Simulation summary

Q: What does DFT (r2SCAN) give for Fe2GaB2 in I4_1/amd?
A: The stabilization energy of the lowest collinear or noncollinear state relative to the ferromagnet is 0.0 meV per magnetic atom.

Task: estimate the DFT (r2SCAN) result for Mn3B4 in Immm.
Answer: stabilization energy of the lowest collinear or noncollinear state relative to the ferromagnet 0.0 meV per magnetic atom